Simulation summary

- AlGa₂InSb₄ [Amm2, No. 38], -1% biaxial strain parallel to (100): GGA-PBEsol (remark: without LO-TO splitting) highest phonon wavenumber at q = 0 (without LO–TO splitting) 315 1/cm
- ZnCuPdLa [R3m, No. 160], biaxially strained by -3.6% in the (112̄0) plane, cell otherwise fixed: GGA-PBEsol (remark: without LO-TO splitting) highest phonon wavenumber at q = 0 (without LO–TO splitting) 235 1/cm
- BiBa₂K₂Sb [P4̄m2, No. 115], -0.75% biaxial strain parallel to (100): GGA-PBEsol (remark: without LO-TO splitting) highest phonon wavenumber at q = 0 (without LO–TO splitting) 128 1/cm
- Zn₂ZrCd [P4/mmm, No. 123]: PET-MAD-S 1.6 (machine-learned potential) (remark: doubtful: it relaxed to a cell whose proportions differ from the given one's by over 8%; without LO-TO splitting) highest phonon wavenumber at q = 0 (without LO–TO splitting) 193 1/cm
- InY₂C [R3̄m, No. 166]: SevenNet-l3i5 (machine-learned potential) (remark: without LO-TO splitting) highest phonon wavenumber at q = 0 (without LO–TO splitting) 379 1/cm
- CsMg4PAs2 [P4/mmm], -2% biaxial strain in the (100) plane: GGA-PBEsol (remark: without LO-TO splitting) highest phonon wavenumber at q = 0 (without LO–TO splitting) 323 1/cm
- In₂Ag₂TeSe₃ [C2, No. 5]: PET-OMAD-S+D3(BJ) (machine-learned potential) (remark: without LO-TO splitting) highest phonon wavenumber at q = 0 (without LO–TO splitting) 212 1/cm
- LiNaH₄O₂BrI [Pm, No. 6], P = 4 GPa: GGA-PBEsol (remark: without LO-TO splitting) highest phonon wavenumber at q = 0 (without LO–TO splitting) 3335 1/cm
- SnO (tin(II) oxide) [Pca2₁, No. 29], P = 6 GPa: rVV10 (remark: without LO-TO splitting) highest phonon wavenumber at q = 0 (without LO–TO splitting) 440 1/cm
- In₂Sr₃As₄ [C2/m, No. 12]: PET-OMAD-S (machine-learned potential) (remark: without LO-TO splitting) highest phonon wavenumber at q = 0 (without LO–TO splitting) 293 1/cm
- PbFeCo₂ [Fm3̄m, No. 225]: AM05 (remark: without LO-TO splitting) highest phonon wavenumber at q = 0 (without LO–TO splitting) 204 1/cm
- ordered Ge₀.₈₇₅Si₀.₁₂₅ [Cm, No. 8]: r²SCAN (remark: without LO-TO splitting) highest phonon wavenumber at q = 0 (without LO–TO splitting) 392 1/cm
- Hf₂GeS₄Se₂ [Cm, No. 8]: r²SCAN+D3(BJ) (remark: without LO-TO splitting) highest phonon wavenumber at q = 0 (without LO–TO splitting) 360 1/cm
- CuZnSi [F4̄3m, No. 216]: GGA-PBEsol (remark: without LO-TO splitting) highest phonon wavenumber at q = 0 (without LO–TO splitting) 305 1/cm
- NiAu2In4 [R-3m]: r²SCAN (remark: without LO-TO splitting) highest phonon wavenumber at q = 0 (without LO–TO splitting) 219 1/cm
- chalcopyrite cadmium silicon diarsenide, strained +1.5% in shear between [110] and [001]: r²SCAN (remark: without LO-TO splitting) highest phonon wavenumber at q = 0 (without LO–TO splitting) 386 1/cm